First-principles data

crystal & space group & system & functional & remark & result \\
\hline
barium zirconium oxide (BaZrO3) & I4/mcm, #140 & rhenium incorporated on the zirconium sublattice, sublattice concentration 1/6 & r²SCAN+rVV10 & - & net magnetic moment of the simulation cell (spin only) 3 Bohr magnetons; maximum local spin moment 1.648 Bohr magnetons \\
Np4SO3 & Pm-3m, #221 & tantalum incorporated on the neptunium sublattice (next to 4 O and 2 S), 25% Ta doping & TASK & - & net magnetic moment of the simulation cell (spin only) 11.99 Bohr magnetons; maximum local spin moment 4.203 Bohr magnetons \\
MnN2Cl2 & C2/m, #12 & neutral nitrogen vacancy, periodic cell with 35 atoms & DFT-r2SCAN & not the ground state & net magnetic moment of the simulation cell (spin only) 38 Bohr magnetons; maximum local spin moment 4.575 Bohr magnetons \\
strontium tellurate (SrTeO4) & C2/c, #15 & neutral strontium-on-tellurium antisite, periodic cell with 24 atoms & AM05 & - & net magnetic moment of the simulation cell (spin only) 4 Bohr magnetons; maximum local spin moment 0.905 Bohr magnetons \\
LaVO4 & P21/c & W substituting for V, 1 in 4 & DFT-PBEsol & - & net magnetic moment of the simulation cell (spin only) 1 Bohr magnetons; maximum local spin moment 0.459 Bohr magnetons \\
Sc4C3 & I-43d, #220 & iron incorporated on the scandium sublattice, sublattice concentration 1/16 & DFT-PBEsol & - & net magnetic moment of the simulation cell (spin only) 0.926 Bohr magnetons; maximum local spin moment 0.798 Bohr magnetons \\
Mg3Cd2HgS6 & P3m1, #156 & lithium incorporated on the mercury sublattice, sublattice concentration 1/4 & r²SCAN+D4 & doubtful: the moment doesn't fit the electron count, so bands are partly filled on this k-mesh & net magnetic moment of the simulation cell (spin only) 0.556 Bohr magnetons; maximum local spin moment 0.107 Bohr magnetons \\
AlSeAt & C2/m, #12 & neutral astatine interstitial, periodic cell with 36 atoms & MS-B86bl & - & net magnetic moment of the simulation cell (spin only) 1.006 Bohr magnetons; maximum local spin moment 0.308 Bohr magnetons \\
Hf2TiSiO8 & I-4m2, #119 & indium incorporated on the silicon sublattice, sublattice concentration 1/4 & r²SCAN+D3(BJ)-ATM & - & net magnetic moment of the simulation cell (spin only) 1 Bohr magnetons; maximum local spin moment 0.108 Bohr magnetons \\
Y3Sc3In2N8 & Pm, #6 & mercury incorporated on the indium sublattice (site 1 of 2), sublattice concentration 1/4 & optB86b-vdW & doubtful: the moment doesn't fit the electron count, so bands are partly filled on this k-mesh & net magnetic moment of the simulation cell (spin only) 0.625 Bohr magnetons; maximum local spin moment 0.063 Bohr magnetons \\
PrTeCl & P4/nmm & Se substituting for Cl, 25% Se & HSEsol & doubtful: the k-mesh, or the interpolation on it, may be too coarse & net magnetic moment of the simulation cell (spin only) 7.75 Bohr magnetons \\
Ca2SbAt & R-3m, #166 & neutral astatine vacancy, periodic cell with 28 atoms & DFT-r2SCAN & - & net magnetic moment of the simulation cell (spin only) 1.001 Bohr magnetons; maximum local spin moment 0.014 Bohr magnetons \\
ordered In0.375Al0.625P & R3m, #160 & nickel incorporated on the aluminum sublattice (site 4 of 5), sublattice concentration 1/20 & r²SCAN+rVV10 & doubtful: the moment doesn't fit the electron count, so bands are partly filled on this k-mesh & net magnetic moment of the simulation cell (spin only) 2.725 Bohr magnetons; maximum local spin moment 1.338 Bohr magnetons \\
scheelite-type ScVO4 & I41/a & neutral Sc vacancy, 24-atom cell & DFT-PBEsol & - & net magnetic moment of the simulation cell (spin only) 3 Bohr magnetons; maximum local spin moment 0.359 Bohr magnetons \\
LiSc2BiO6 & R3, #146 & neutral bismuth vacancy, periodic cell with 40 atoms & DFT-PBEsol & - & net magnetic moment of the simulation cell (spin only) 5 Bohr magnetons; maximum local spin moment 0.593 Bohr magnetons \\
YZnGeN3 & Cc, #9 & neutral nitrogen vacancy (next to 1 Ge, 2 Y and 1 Zn), periodic cell with 36 atoms & r²SCAN+rVV10 & - & net magnetic moment of the simulation cell (spin only) 1 Bohr magnetons; maximum local spin moment 0.075 Bohr magnetons \\
ordered W0.25Mo0.75STe & Cm, #8 & neutral tellurium vacancy (site 1 of 4), periodic cell with 24 atoms & rVV10 & doubtful & net magnetic moment of the simulation cell (spin only) 0.124 Bohr magnetons; maximum local spin moment 0.051 Bohr magnetons \\
RbIrPoO6 & P312, #149 & neutral polonium interstitial, periodic cell with 27 atoms & DFT (LDA) & - & net magnetic moment of the simulation cell (spin only) 2 Bohr magnetons; maximum local spin moment 0.356 Bohr magnetons \\
thortveitite-type indium pyrosilicate & - & iron incorporated on the silicon sublattice, sublattice concentration 1/8 & DFT-r2SCAN & - & net magnetic moment of the simulation cell (spin only) 4 Bohr magnetons; maximum local spin moment 3.035 Bohr magnetons \\
RbKI2O6 & Pm & neutral H interstitial, 30-atom cell & DFT-r2SCAN & - & net magnetic moment of the simulation cell (spin only) 1 Bohr magnetons \\
LiNbO3-type LiUO3 & - & lead incorporated on the lithium sublattice, sublattice concentration 1/8 & DFT-r2SCAN & - & net magnetic moment of the simulation cell (spin only) 9 Bohr magnetons; maximum local spin moment 1.257 Bohr magnetons \\
K3CrO8 & I-42m, #121 & barium incorporated on the potassium sublattice (12-fold site), sublattice concentration 1/6 & DFT-r2SCAN & - & net magnetic moment of the simulation cell (spin only) 3 Bohr magnetons; maximum local spin moment 1.521 Bohr magnetons \\
Fe2Pt9Zn & P4/mmm, #123 & neutral platinum-on-zinc antisite, periodic cell with 48 atoms & r²SCAN+rVV10 & doubtful & net magnetic moment of the simulation cell (spin only) 38.24 Bohr magnetons \\
SrGa2B2O7 & R32, #155 & germanium incorporated on the gallium sublattice, 12.5% Ge doping & r²SCAN+rVV10 & - & net magnetic moment of the simulation cell (spin only) 1 Bohr magnetons; maximum local spin moment 0.158 Bohr magnetons \\